Computed values

monoclinic CrCo3Ni2 in C2/m; DFT (r2SCAN); Bader partial charge averaged over Cr sites: 0.78 e; Bader partial charge averaged over Co sites: -0.06 e; Bader partial charge averaged over Ni sites: -0.29 e
monoclinic La4Pt3Cu in Pm; DFT (r2SCAN); Bader partial charge averaged over La sites: 1.42 e; Bader partial charge averaged over Pt sites: -1.62 e; Bader partial charge averaged over Cu sites: -0.82 e
orthorhombic barium fluoride in Pnma; DFT (r2SCAN); Bader partial charge averaged over Ba sites: 1.71 e; Bader partial charge averaged over F sites: -0.85 e
BiIrS2 in R-3m; DFT (r2SCAN); Bader partial charge averaged over Bi sites: 0.43 e; Bader partial charge averaged over Ir sites: 0.61 e; Bader partial charge averaged over S sites: -0.52 e
GaBr2F in Pnna; r²SCAN+rVV10; Bader partial charge averaged over Ga sites: 1.68 e; Bader partial charge averaged over Br sites: -0.46 e; Bader partial charge averaged over F sites: -0.76 e
orthorhombic Pd4GaSi in Pnma; DFT (r2SCAN); Bader partial charge averaged over Pd sites: -0.37 e; Bader partial charge averaged over Ga sites: 0.59 e; Bader partial charge averaged over Si sites: 0.87 e
orthorhombic Ca5As2OS in Cmc2_1; DFT (r2SCAN); Bader partial charge averaged over Ca sites: 1.44 e; Bader partial charge averaged over As sites: -2.08 e; Bader partial charge averaged over O sites: -1.53 e; Bader partial charge averaged over S sites: -1.54 e
monoclinic Ba5GaI5 in C2/m; r²SCAN+rVV10; Bader partial charge averaged over Ba sites: 1.28 e; Bader partial charge averaged over Ga sites: -2.21 e; Bader partial charge averaged over I sites: -0.84 e
YMgPt2P2 in P63/mmc; DFT (r2SCAN); Bader partial charge averaged over Y sites: 1.85 e; Bader partial charge averaged over Mg sites: 1.67 e; Bader partial charge averaged over Pt sites: -1.13 e; Bader partial charge averaged over P sites: -0.62 e
CrRe2Se4 in P1; DFT (r2SCAN); Bader partial charge averaged over Cr sites: 1.01 e; Bader partial charge averaged over Re sites: 0.63 e; Bader partial charge averaged over Se sites: -0.57 e
monoclinic CaMn3O5 in P2_1/m; r²SCAN+U; Bader partial charge averaged over Ca sites: 1.58 e; Bader partial charge averaged over Mn sites: 1.69 e; Bader partial charge averaged over O sites: -1.33 e
tetragonal Mg2Pd5Sb2 in P4/mmm; DFT (r2SCAN); Bader partial charge averaged over Mg sites: 1.59 e; Bader partial charge averaged over Pd sites: -0.53 e; Bader partial charge averaged over Sb sites: -0.26 e
trigonal SrZnCoF6 in P-31c; r²SCAN+U; Bader partial charge averaged over Sr sites: 1.75 e; Bader partial charge averaged over Zn sites: 1.51 e; Bader partial charge averaged over Co sites: 1.54 e; Bader partial charge averaged over F sites: -0.80 e
C8H6F3NO in P-1; r²SCAN+rVV10; Bader partial charge averaged over C sites: 0.41 e; Bader partial charge averaged over H sites: 0.22 e; Bader partial charge averaged over O sites: -1.26 e; Bader partial charge averaged over N sites: -1.34 e; Bader partial charge averaged over F sites: -0.68 e
trigonal Sr3Fe2IrO9 in P-3m1; r²SCAN+U; Bader partial charge averaged over Sr sites: 1.65 e; Bader partial charge averaged over Fe sites: 1.91 e; Bader partial charge averaged over Ir sites: 2.25 e; Bader partial charge averaged over O sites: -1.22 e
La2Ni3AgGe4 in P-4m2; DFT (r2SCAN); Bader partial charge averaged over La sites: 1.54 e; Bader partial charge averaged over Ni sites: -0.40 e; Bader partial charge averaged over Ag sites: -0.38 e; Bader partial charge averaged over Ge sites: -0.38 e
hexagonal CePrH2Cl4 in P-6m2; r²SCAN+rVV10; Bader partial charge averaged over Ce sites: 1.97 e; Bader partial charge averaged over Pr sites: 2.04 e; Bader partial charge averaged over H sites: -0.59 e; Bader partial charge averaged over Cl sites: -0.71 e
orthorhombic IrGaB in Cmcm; DFT (r2SCAN); Bader partial charge averaged over Ir sites: -0.66 e; Bader partial charge averaged over Ga sites: 0.31 e; Bader partial charge averaged over B sites: 0.35 e
tetragonal La2PdZn4Al3 in P-4m2; DFT (r2SCAN); Bader partial charge averaged over La sites: 1.46 e; Bader partial charge averaged over Pd sites: -0.89 e; Bader partial charge averaged over Zn sites: -0.98 e; Bader partial charge averaged over Al sites: 0.63 e
orthorhombic Sc3NbN4 in Cmmm; DFT (r2SCAN); Bader partial charge averaged over Sc sites: 1.81 e; Bader partial charge averaged over Nb sites: 2.03 e; Bader partial charge averaged over N sites: -1.87 e
hexagonal LaPdPt4 in P-6m2; DFT (r2SCAN); Bader partial charge averaged over La sites: 1.79 e; Bader partial charge averaged over Pd sites: -0.16 e; Bader partial charge averaged over Pt sites: -0.41 e
C10H12MoO2S4 in P-1; r²SCAN+rVV10; Bader partial charge averaged over Mo sites: 1.46 e; Bader partial charge averaged over H sites: 0.05 e; Bader partial charge averaged over C sites: 0.10 e; Bader partial charge averaged over O sites: -1.19 e; Bader partial charge averaged over S sites: -0.15 e
CoNi in Cm; DFT (r2SCAN); Bader partial charge averaged over Co sites: 0.12 e; Bader partial charge averaged over Ni sites: -0.12 e
cubic Mg4Pt7Ga6 in Im-3m; DFT (r2SCAN); Bader partial charge averaged over Mg sites: 1.65 e; Bader partial charge averaged over Pt sites: -1.27 e; Bader partial charge averaged over Ga sites: 0.38 e
ScMgAg3 in Cmcm; DFT (r2SCAN); Bader partial charge averaged over Sc sites: 1.55 e; Bader partial charge averaged over Mg sites: 1.55 e; Bader partial charge averaged over Ag sites: -1.03 e
triclinic Mn4Al11; DFT (r2SCAN); Bader partial charge averaged over Mn sites: -2.27 e; Bader partial charge averaged over Al sites: 0.83 e
triclinic C5H15NO6P2 in P-1; r²SCAN+rVV10; Bader partial charge averaged over C sites: -0.12 e; Bader partial charge averaged over H sites: 0.22 e; Bader partial charge averaged over P sites: 3.68 e; Bader partial charge averaged over O sites: -1.50 e; Bader partial charge averaged over N sites: -1.05 e
Zr6RuO in P-1; DFT (r2SCAN); Bader partial charge averaged over Zr sites: 0.68 e; Bader partial charge averaged over Ru sites: -2.56 e; Bader partial charge averaged over O sites: -1.49 e
orthorhombic K3Np2O5F2 in Cmcm; r²SCAN+U; Bader partial charge averaged over K sites: 0.87 e; Bader partial charge averaged over Np sites: 2.63 e; Bader partial charge averaged over O sites: -1.24 e; Bader partial charge averaged over F sites: -0.83 e
tetragonal VPt9Ga2 in P4/mmm; DFT (r2SCAN); Bader partial charge averaged over V sites: 1.45 e; Bader partial charge averaged over Pt sites: -0.38 e; Bader partial charge averaged over Ga sites: 0.98 e
tetragonal Ir2ZnB2 in I4/mmm; DFT (r2SCAN); Bader partial charge averaged over Ir sites: -0.66 e; Bader partial charge averaged over Zn sites: 0.46 e; Bader partial charge averaged over B sites: 0.44 e
cubic YCu4Zn in F-43m; DFT (r2SCAN); Bader partial charge averaged over Y sites: 1.65 e; Bader partial charge averaged over Cu sites: -0.39 e; Bader partial charge averaged over Zn sites: -0.10 e